Calculated properties

Compound & Symmetry & System & Functional & Remark & Result & observed \\
\hline
Sc$_{2}$ZnGa & Fm$\bar{3}$m & - & LAK & - & near-Fermi-level density of states (DOS, window half-width ≈ 0.2 eV) 0.595 states/eV per atom; Fermi-surface average of v$_{F}$ 3.757 10⁵ m/s & - \\
TaWMo$_{4}$ & Cmmm & (010) in-plane biaxial strain of -3% & DFT-LDA & - & near-Fermi-level density of states (DOS, window half-width ≈ 0.2 eV) 0.487 states/eV per atom & - \\
Zr6PtAl2 & P-62m & - & r2SCAN meta-GGA & - & near-Fermi-level density of states (DOS, window half-width ≈ 0.2 eV) 1.011 states/eV per atom & - \\
SrHg$_{2}$Sn$_{2}$ & I4/mmm & - & PBEsol+D3(BJ) & - & near-Fermi-level density of states (DOS, window half-width ≈ 0.2 eV) 0.298 states/eV per atom & - \\
CaF2-type CoSi$_{2}$ & - & (110) in-plane biaxial strain of +2% & r2SCAN meta-GGA & - & near-Fermi-level density of states (DOS, window half-width ≈ 0.2 eV) 0.336 states/eV per atom; Fermi-surface average of v$_{F}$ 7.529 10⁵ m/s; ħω_p (directional average) 6.430 eV; ρ$_{0λ}$ averaged over transport directions 9.485 10⁻¹⁶ Ω m²; total energy per atom referenced to zero strain 9.788 meV per atom; mean in-plane stress σ$_{∥}$ (positive = tensile) 5.752 GPa & unstrained CoSi2 (Fm-3m): plasma energy = 5.8 eV (optical) \\
SiZrCN & R3m & - & DFT (PBEsol) & - & near-Fermi-level density of states (DOS, window half-width ≈ 0.2 eV) 0.277 states/eV per atom; Fermi-surface average of v$_{F}$ 6.078 10⁵ m/s; ħω_p (directional average) 5.409 eV; in-plane Drude plasma frequency 5.499 eV; unscreened plasma frequency along c 5.224 eV; ρ$_{0λ}$ averaged over transport directions 11.18 10⁻¹⁶ Ω m² & - \\
Al & Cmcm & - & DFT (PBEsol) & - & near-Fermi-level density of states (DOS, window half-width ≈ 0.2 eV) 0.397 states/eV per atom; Fermi-surface average of v$_{F}$ 12.96 10⁵ m/s & - \\
SrAu$_{2}$ & Fd$\bar{3}$m & - & r2SCAN meta-GGA & - & near-Fermi-level density of states (DOS, window half-width ≈ 0.2 eV) 0.624 states/eV per atom & - \\
HfPdCu & P4/nmm & - & TM & - & near-Fermi-level density of states (DOS, window half-width ≈ 0.2 eV) 0.319 states/eV per atom & - \\
Co$_{4}$Si & I4/m & uniaxially strained by -0.5% along [001] & r2SCAN meta-GGA & - & near-Fermi-level density of states (DOS, window half-width ≈ 0.2 eV) 0.725 states/eV per atom; electron spin polarization in an energy window around E$_{F}$ -53.00 %; maximum local spin moment 1.671 Bohr magnetons; total energy per atom referenced to zero strain 0.163 meV per atom; uniaxial stress (tension positive) -0.775 GPa & - \\
CoCu$_{2}$In$_{2}$ & P3m1 & at 4 GPa & DFT-LDA & - & near-Fermi-level density of states (DOS, window half-width ≈ 0.2 eV) 0.714 states/eV per atom & - \\
YPd$_{2}$AgGa$_{2}$ & P$\bar{3}$m1 & - & optB88-vdW & - & near-Fermi-level density of states (DOS, window half-width ≈ 0.2 eV) 0.436 states/eV per atom & - \\
Nd3SrN & Pm-3m & - & HSE06 hybrid DFT & - & near-Fermi-level density of states (DOS, window half-width ≈ 0.2 eV) 0.672 states/eV per atom; electron spin polarization in an energy window around E$_{F}$ 3.74 %; maximum local spin moment 3.144 Bohr magnetons & - \\
L12 TiCo$_{3}$ & - & (110) in-plane biaxial strain of -2.4% & DFT (PBEsol) & doubtful: the cells may be in different spin or electronic states, so their differences needn't come from the stated change & near-Fermi-level density of states (DOS, window half-width ≈ 0.2 eV) 1.304 states/eV per atom; Fermi-surface average of v$_{F}$ 2.468 10⁵ m/s; electron spin polarization in an energy window around E$_{F}$ -14.70 %; total energy per atom referenced to zero strain 7.123 meV per atom; mean in-plane stress σ$_{∥}$ (positive = tensile) -9.414 GPa & - \\
InB$_{2}$As$_{2}$Sb & Imm2 & - & DFT (PBEsol) & - & near-Fermi-level density of states (DOS, window half-width ≈ 0.2 eV) 0.261 states/eV per atom; Voigt–Reuss–Hill shear modulus 43.58 GPa; E$_{VRH}$ 112.6 GPa; ν$_{H}$ 0.292; longitudinal wave velocity of the polycrystalline aggregate 4.928 km/s; polycrystalline transverse sound velocity 2.671 km/s & - \\
Sr$_{2}$ZnSi & Amm2 & - & r2SCAN meta-GGA & - & near-Fermi-level density of states (DOS, window half-width ≈ 0.2 eV) 0.560 states/eV per atom; Fermi-surface average of v$_{F}$ 2.484 10⁵ m/s; ħω_p (directional average) 1.850 eV; ρ$_{0λ}$ averaged over transport directions 37.53 10⁻¹⁶ Ω m² & - \\
TiPdCu & I4mm & in the unit cell of HfPdCu & HSE06 hybrid DFT & - & near-Fermi-level density of states (DOS, window half-width ≈ 0.2 eV) 0.385 states/eV per atom; Fermi-surface average of v$_{F}$ 4.537 10⁵ m/s & - \\
HfMo3N4 & Pm-3m & - & HSE06 hybrid DFT & - & near-Fermi-level density of states (DOS, window half-width ≈ 0.2 eV) 0.563 states/eV per atom & - \\
HfZrAu$_{2}$ & Pmmm & - & SCAN+rVV10 & - & near-Fermi-level density of states (DOS, window half-width ≈ 0.2 eV) 0.891 states/eV per atom; Fermi-surface average of v$_{F}$ 5.171 10⁵ m/s & - \\
Sr$_{2}$CuO$_{3}$ & Immm & (010) in-plane biaxial strain of +1% & DFT (PBEsol) & - & near-Fermi-level density of states (DOS, window half-width ≈ 0.2 eV) 0.119 states/eV per atom; total energy per atom referenced to zero strain 1.789 meV per atom; mean in-plane stress σ$_{∥}$ (positive = tensile) 1.979 GPa & - \\
Co$_{2}$FeSn$_{3}$ & Cmmm & - & HSE12s & not the ground state & near-Fermi-level density of states (DOS, window half-width ≈ 0.2 eV) 0.338 states/eV per atom; electron spin polarization in an energy window around E$_{F}$ 3.27 %; maximum local spin moment 3.463 Bohr magnetons & - \\
ZnSb$_{2}$ & Immm & - & r2SCAN meta-GGA & - & near-Fermi-level density of states (DOS, window half-width ≈ 0.2 eV) 0.509 states/eV per atom & - \\
Ag2IrNiCu2Al2 & P-4m2 & - & r²SCAN+rVV10 & - & near-Fermi-level density of states (DOS, window half-width ≈ 0.2 eV) 0.339 states/eV per atom & - \\
Sc$_{2}$IrAg & Fm$\bar{3}$m & - & LAK & - & near-Fermi-level density of states (DOS, window half-width ≈ 0.2 eV) 0.537 states/eV per atom; Fermi-surface average of v$_{F}$ 4.937 10⁵ m/s & - \\